orthorhombic SrHfS3 in Cmcm by r2SCAN+rVV10 → volume 22.4 Å³/atom
monoclinic AgRhS2 in C2/m by r2SCAN, of the electrons alone, at long wavelengths → refractive index 3.809, birefringence 0.332
CuAuBe2 in Fm-3m by anisotropic Eliashberg theory in PBEsol → superconducting temperature by anisotropic Eliashberg theory 0.9 K
monoclinic PdPtP4 in P21/c by HSE06 → calculated least direct gap 1.32 eV